First-principles data

amorphous In-Ga-Zn-O (In:Ga:Zn = 1:4:1), O atom (bonded to 2 Ga and 2 Zn; to 2 Ga and 1 Zn without the defect; 3.29 Å from the defect) at an O vacancy (charge +2; the missing O was bonded to 1 Ga and 2 Zn; nearest metals Ga at 2.2 Å, Zn at 2.4 Å, Zn at 2.6 Å, Ga at 3.2 Å and Ga at 3.5 Å) by HSE06 on r2SCAN geometries (remark: such values missed their lab check; a learned potential made the glass; includes a lasting rearrangement of the glass; the sign means little, as η is near 1) => ¹⁷O QCC (C_Q) -4.10 MHz
amorphous In-Ga-Zn-O (In:Ga:Zn = 3:2:1), O atom (bonded to 2 In and 1 Zn; 2.81 Å from the defect) at an O vacancy with one H 3.5 Å away (charge -1; as H on metal; the missing O was bonded to 1 Ga and 3 Zn; the metals nearest to the vacant site are Zn at 1.5 Å, Ga at 1.7 Å, Zn at 2.0 Å, In at 3.3 Å and Ga at 3.5 Å) by HSE06 on r2SCAN geometries (remark: such values missed their lab check; a learned potential made the glass; metals trap two of the electrons, and in HSE06 such forms are almost never as stable as charge +1) => ¹⁷O QCC (C_Q) 5.72 MHz
amorphous oxide of In and Ga in the atomic ratio 2:1, O atom (bonded to 3 In and 1 Ga; 2.79 Å from the defect) at an O vacancy holding one H (charge -1; as H on metal; the missing O was bonded to 2 In and 2 Ga; nearest metals In at 1.9 Å, Ga at 2.1 Å, In at 2.2 Å, Ga at 2.3 Å and Ga at 3.4 Å) by HSE06 on r2SCAN geometries (remark: such values missed their lab check; a learned potential made the glass; it may ionize in a larger cell; metals trap two of the electrons, and in HSE06 such forms are almost never as stable as charge +1; includes a lasting rearrangement of the glass) => ¹⁷O QCC (C_Q) 3.11 MHz
amorphous oxide of In and Ga in the atomic ratio 1:5, O atom (bonded to 3 Ga; 2.89 Å from the defect) at an O vacancy holding one H (charge +1; as H on metal; the missing O was bonded to 3 Ga; nearest metals Ga at 1.7 Å, Ga at 2.1 Å, Ga at 2.2 Å, Ga at 3.4 Å and Ga at 3.6 Å) by r²SCAN (remark: such values missed their lab check; a learned potential made the glass; the structure isn't a minimum in HSE06) => ¹⁷O QCC (C_Q) 6.11 MHz, electric field gradient asymmetry parameter 0.27
amorphous oxide of Ga and Zn in the atomic ratio 1:5, O atom (bonded to 4 Zn at 1.96 to 2.03 Å) (the lower in coupling of 2 such), defect-free, quenched sample 3 by LAK on r2SCAN geometries (remark: such values missed their lab check; a learned potential made the glass) => ¹⁷O QCC (C_Q) -1.05 MHz
amorphous oxide of Ga and Zn in the atomic ratio 1:1, O atom (bonded to 2 Ga and 1 Zn; 2.48 Å from the defect) at interstitial H (charge -1; as H on metal; nearest metals Ga at 1.5 Å, Zn at 2.1 Å, Ga at 2.7 Å, Zn at 2.9 Å and Ga at 3.1 Å) by r²SCAN (remark: such values missed their lab check; a learned potential made the glass; usually not the lowest form at this charge; includes a lasting rearrangement of the glass) => ¹⁷O QCC (C_Q) 5.18 MHz, electric field gradient asymmetry parameter 0.61
amorphous Ga2O3, O atom (bonded to 3 Ga at 1.81 to 2.05 Å) (the lower in coupling of 2 such), defect-free, quenched sample 8 by LAK on r2SCAN geometries (remark: such values missed their lab check; a learned potential made the glass) => ¹⁷O QCC (C_Q) 4.62 MHz
amorphous In-Ga-Zn oxide (In:Ga:Zn = 2:1:3), O atom (bonded to 4 Zn at 1.97 to 2.10 Å), defect-free, quenched sample 3 by LAK on r2SCAN geometries (remark: such values missed their lab check; a learned potential made the glass) => ¹⁷O QCC (C_Q) 2.39 MHz
amorphous oxide of Ga and Zn in the atomic ratio 2:1, O atom (bonded to 2 Ga and 1 Zn; 2.69 Å from the defect) at an O vacancy holding one H (charge +1; as H on metal; the missing O was bonded to 3 Ga; nearest metals Ga at 1.6 Å, Ga at 2.2 Å, Ga at 2.7 Å, Zn at 3.2 Å and Ga at 3.5 Å) by r²SCAN (remark: such values missed their lab check; a learned potential made the glass) => ¹⁷O QCC (C_Q) 4.03 MHz, electric field gradient asymmetry parameter 0.72
amorphous Ga-Zn oxide (Ga:Zn = 1:2), O atom (bonded to 1 Ga and 3 Zn; 3.75 Å from the defect) at an O vacancy (charge 0; the missing O was bonded to 1 Ga and 2 Zn; nearest metals Ga at 1.5 Å, Zn at 1.5 Å, Zn at 2.1 Å, Ga at 3.2 Å and Zn at 3.4 Å) by HSE06 on r2SCAN geometries (remark: such values missed their lab check; a learned potential made the glass) => ¹⁷O QCC (C_Q) 2.38 MHz
amorphous In-Ga-Zn-O (In:Ga:Zn = 2:3:1), O atom (bonded to 2 Ga at 1.84 Å), defect-free, quenched sample 7 by r2SCAN with semicore states (remark: such values missed their lab check; a learned potential made the glass) => ¹⁷O QCC (C_Q) 4.99 MHz
amorphous oxide of In and Zn in the atomic ratio 5:1, O atom (neighbours In at 2.08 Å (which has 4 O), In at 2.20 Å (5 O), In at 2.23 Å (5 O), In at 2.23 Å (6 O); 2.69 Å from the defect) at an O vacancy holding one H (charge +1; as H on metal; the missing O was bonded to 2 In and 2 Zn; nearest metals Zn at 1.9 Å, In at 2.2 Å, In at 2.3 Å, Zn at 2.7 Å and In at 3.8 Å) by LAK on r2SCAN geometries (remark: such values missed their lab check; a learned potential made the glass) => ¹⁷O QCC (C_Q) 1.69 MHz, electric field gradient asymmetry parameter 0.72
amorphous In-Ga oxide (In:Ga = 1:1), O atom (bonded to 3 In; to 2 In and 1 Ga without the defect; 3.07 Å from the defect) at interstitial H (charge -1; as a hydroxyl; nearest metals Ga at 2.3 Å, Ga at 2.5 Å, In at 2.5 Å, In at 3.2 Å and In at 3.2 Å) by HSE06 on r2SCAN geometries (remark: such values missed their lab check; a learned potential made the glass; metals trap two of the electrons, and in HSE06 such forms are almost never as stable as charge +1; includes a lasting rearrangement of the glass) => ¹⁷O QCC (C_Q) 2.57 MHz
amorphous oxide of Ga and Zn in the atomic ratio 5:1, O atom (bonded to 2 Ga and 1 Zn; 3.60 Å from the defect) at an O vacancy holding two H (charge +2; as one H on metal and a hydroxyl; the missing O was bonded to 3 Ga; nearest metals Ga at 1.6 Å, Ga at 2.6 Å, Ga at 3.0 Å, Ga at 3.3 Å and Ga at 3.3 Å) by r²SCAN (remark: such values missed their lab check; a learned potential made the glass; the sign means little, as η is near 1) => ¹⁷O QCC (C_Q) 4.38 MHz, electric field gradient asymmetry parameter 0.97
amorphous In-Ga-Zn-O (In:Ga:Zn = 4:1:1), O atom (of a hydroxyl; neighbours Zn at 1.98 Å (which has 4 O), In at 2.17 Å (6 O); H at 0.968 Å; 0.97 Å from the defect) at interstitial H (charge -1; as a hydroxyl; nearest metals Zn at 2.4 Å, In at 2.7 Å, In at 3.1 Å, Ga at 3.1 Å and Ga at 3.2 Å) by r²SCAN (remark: such values missed their lab check; a learned potential made the glass; it may ionize in a larger cell; metals trap two of the electrons, and in HSE06 such forms are almost never as stable as charge +1; includes a lasting rearrangement of the glass; the sign means little, as η is near 1) => ¹⁷O QCC (C_Q) -6.50 MHz, electric field gradient asymmetry parameter 0.87
amorphous In-Ga oxide (In:Ga = 1:2), O atom (bonded to 1 In and 2 Ga at 1.90 to 2.10 Å), defect-free, quenched sample 4 by LAK on r2SCAN geometries (remark: such values missed their lab check; a learned potential made the glass) => ¹⁷O QCC (C_Q) 5.05 MHz